Computed values

LaHf₂In₃ (P4/mmm) | rMS-RPBEl (remark: doubtful: it includes the strain energy of another functional's geometry) | energy of formation: -0.24 eV/atom
PbTa₂O₆ (P4/mmm) | SOGGA | energy of formation: -2.53 eV/atom
CaBeZnTe₃ (P3m1) | DFT (PBEsol) | energy of formation: -0.58 eV/atom
NbSe₂Br₂ (P-1) | HSE06+D3(BJ) | energy of formation: -0.98 eV/atom
Co₂SnGe₂ (P-3m1) | SevenNet-l3i5 (machine-learned potential) | energy of formation: -0.06 eV/atom
Mg₂Zn₃Se₃TeS (Cm) | r2SCAN meta-GGA | energy of formation: -1.02 eV/atom
Sc2GaSi2 (P4/mbm) | r2SCAN+SOC | energy of formation: -0.70 eV/atom
SrZnOTe (P6₃mc) | MS0 | energy of formation: -1.72 eV/atom